Simulation summary

According to r2SCAN+rVV10, triclinic SnPtTe4 [#2] has a cell volume per atom of 29.1 A^3/atom.